Computed values

SrBF₅ (C2/c, #15)
functional: r2SCAN shifted to the HSE06 gap
refractive index at long wavelengths: 1.30
electronic permittivity: 1.70
refractive index at 589 nm: 1.31
birefringence at long wavelengths: 0.022
birefringence at 589 nm: 0.023
Abbe number: 120

Rb2Ga2Sb2Se (C2/m)
functional: r2SCAN+rVV10 shifted to the HSE06 gap
refractive index at long wavelengths: 3.03
electronic permittivity: 9.20
refractive index at 589 nm: 3.31
birefringence at long wavelengths: 0.403
birefringence at 589 nm: 0.423
onset of direct absorption at 1 per μm: 0.87 eV

HgNa₄I₄ (I4/m, #87)
functional: r2SCAN shifted to the HSE06 gap + spin-orbit coupling
refractive index at long wavelengths: 1.86
electronic permittivity: 3.47
refractive index at 589 nm: 1.93
birefringence at long wavelengths: 0.014
birefringence at 589 nm: 0.021
Abbe number: 18

Lu₂LiNaF₈ (Cmcm, #63)
functional: r2SCAN shifted to the HSE06 gap
refractive index at long wavelengths: 1.48
electronic permittivity: 2.19
refractive index at 589 nm: 1.49
birefringence at long wavelengths: 0.000
birefringence at 589 nm: 0.000
Abbe number: 110

CoRb₂I₄ (P2₁/m, #11)
functional: r2SCAN+U+rVV10 shifted to the HSE06 gap
refractive index at long wavelengths: 1.84
electronic permittivity: 3.40
refractive index at 589 nm: 1.90
birefringence at long wavelengths: 0.007
birefringence at 589 nm: 0.013
Abbe number: 19

LaAg₂NaCl₆ (R3̄, #148)
functional: r2SCAN+rVV10 shifted to the HSE06 gap
refractive index at long wavelengths: 1.79
electronic permittivity: 3.21
refractive index at 589 nm: 1.82
birefringence at long wavelengths: 0.039
birefringence at 589 nm: 0.043
Abbe number: 36

TiLaS₃ (Pnma, #62)
functional: r2SCAN shifted to the HSE06 gap
refractive index at long wavelengths: 3.36
electronic permittivity: 11.3
refractive index at 589 nm: 3.01
birefringence at long wavelengths: 0.600
birefringence at 589 nm: 1.963
onset of direct absorption at 1 per μm: 1.38 eV

Au₃RbCs₂ (P4/mmm, #123)
functional: r2SCAN shifted to the HSE06 gap
refractive index at long wavelengths: 2.48
electronic permittivity: 6.14
refractive index at 589 nm: 3.11
birefringence at long wavelengths: 0.031
birefringence at 589 nm: 0.088
onset of direct absorption at 1 per μm: 1.78 eV

Sc₃HoLi₄Se₈ (R3̄m, #166)
functional: r2SCAN shifted to the HSE06 gap
refractive index at long wavelengths: 2.59
electronic permittivity: 6.70
refractive index at 589 nm: 2.84
birefringence at long wavelengths: 0.164
birefringence at 589 nm: 0.263
onset of direct absorption at 1 per μm: 2.95 eV

BiLaO₂Se (P2₁/m, #11)
functional: r2SCAN shifted to the HSE06 gap + spin-orbit coupling
refractive index at long wavelengths: 2.58
electronic permittivity: 6.67
refractive index at 589 nm: 2.82
birefringence at long wavelengths: 0.109
birefringence at 589 nm: 0.134
Abbe number: 7.2

MnK₆Te₄ (P6₃mc, #186)
functional: r2SCAN+rVV10 shifted to the HSE06 gap
refractive index at long wavelengths: 2.03
electronic permittivity: 4.11
refractive index at 589 nm: 2.17
birefringence at long wavelengths: 0.011
birefringence at 589 nm: 0.015
onset of direct absorption at 1 per μm: 2.67 eV

BaCu₂P₂O₈ (P1̄, #2)
functional: r2SCAN shifted to the HSE06 gap
refractive index at long wavelengths: 1.68
electronic permittivity: 2.83
refractive index at 589 nm: 1.71
birefringence at long wavelengths: 0.047
birefringence at 589 nm: 0.055
Abbe number: 32

AgTaF6 (R-3)
functional: r2SCAN shifted to the HSE06 gap
refractive index at long wavelengths: 1.54
electronic permittivity: 2.36
refractive index at 589 nm: 1.55
birefringence at long wavelengths: 0.019
birefringence at 589 nm: 0.021
Abbe number: 49

Be₂Ag₂RbF₇ (R32, #155)
functional: r2SCAN shifted to the HSE06 gap
refractive index at long wavelengths: 1.50
electronic permittivity: 2.26
refractive index at 589 nm: 1.52
birefringence at long wavelengths: 0.021
birefringence at 589 nm: 0.022
Abbe number: 53

B3AsO6 (C2/c)
functional: r2SCAN shifted to the HSE06 gap
refractive index at long wavelengths: 1.76
electronic permittivity: 3.10
refractive index at 589 nm: 1.78
birefringence at long wavelengths: 0.104
birefringence at 589 nm: 0.112
Abbe number: 49

C20H18I2N2O6Pd (P-1)
functional: r2SCAN+rVV10 shifted to the HSE06 gap
refractive index at long wavelengths: 1.86
electronic permittivity: 3.45
refractive index at 589 nm: 1.94
birefringence at long wavelengths: 0.469
birefringence at 589 nm: 0.554
Abbe number: 14